Simulation summary

K6Li3Al3Sb2As4 (C2/c) by r2SCAN+rVV10 -> energy above competing phases 9 meV/atom
AcNiC2 (Amm2), (102) surface, no spin by DFT (r2SCAN) -> surface energy 1.05 J/m²
KSnCl3 (P2_12_12_1) by r2SCAN+rVV10 -> volume 29.1 Å³ per atom
Ti4V4Re2O25 (P-1) by r2SCAN+rVV10 -> density 3.65 g/cm³, energy above competing phases 58 meV/atom, cohesive energy 6.14 eV/atom
ThC (P63/mmc), (10-12) surface by DFT (r2SCAN) -> surface energy 1.17 J/m²
RaCu2ThS4 (P2_1), (001) surface by DFT (r2SCAN) -> ionization potential 3.15 eV
Ni13Pd2Al4Si (P4/m), V_Al^{×} defect, Al-rich by DFT (r2SCAN) -> formation energy 3.35 eV
BiInF6 (R-3) by HSE06+D3 -> formation energy -2.51 eV per atom
Ca12Cr11TaO48 (C222) by r2SCANh -> density 3.37 g/cm³, energy above competing phases 40 meV/atom
MnRu2Ga3 (P-3m1) by r2SCAN, harmonic -> lowest optical phonon at Γ (negative if imaginary) by r2SCAN 127 cm⁻¹, highest phonon at Γ without the LO shift by r2SCAN 260 cm⁻¹, lowest phonon among the waves that double the cell (negative if imaginary) by r2SCAN 73 cm⁻¹, most imaginary phonon (negative, or 0 if there is none) by r2SCAN 0 cm⁻¹, top of the phonon spectrum by r2SCAN 274 cm⁻¹, mean phonon frequency by r2SCAN 172 cm⁻¹
VMnFeSi (F-43m), (110) surface, no spin by DFT (r2SCAN) -> work function 4.73 eV
LaNbO3 (Pnma), no spin by DFT (r2SCAN) -> volume 13.2 Å³ per atom
TlBi4In6GaS18 (Pm) by HSE06+D3 -> computed least direct gap 2.33 eV, density 5.93 g/cm³, energy above competing phases 36 meV/atom
Na2AuAs (Cmcm) by DFT (r2SCAN) -> density 5.88 g/cm³, energy above competing phases -76 meV/atom, cohesive energy 2.70 eV/atom
Nb6O (Fddd) by DFT (r2SCAN) -> volume 16.4 Å³ per atom
FeCo3Ga4 (Im-3m) by DFT (r2SCAN) -> bulk modulus 144 GPa
NbTeBr (C2/m) by r2SCAN+D4 -> exfoliation energy 13.9 meV/Å²
Hf2FeIr5B2 (P4/mbm) by DFT (r2SCAN) -> volume 13.5 Å³ per atom
Ca3Cu2ZnAs3 (P-62m) by hybrid DFT (HSE06) -> net magnetic moment 0.00 μB per atom
Mg2PdO4 (P1) by derived from HSE06, and from the study of doping limits (r2SCAN, against HSE06's band edges) -> span between the two doping limits 0.67 eV
PdAlTe2 (P2/m), (001) surface by r2SCAN+rVV10 -> work function 4.86 eV
Cs4AuI3 (P4/mmm) by r2SCAN+rVV10 -> computed band gap 3.29 eV
W4Ni2Rh3Ir7 (Pm) by DFT (r2SCAN) -> bulk modulus 341 GPa
Cu15RhB16S32 (P-4) by r2SCANh -> computed band gap with spin-orbit coupling 1.38 eV, density 4.16 g/cm³, energy above competing phases 28 meV/atom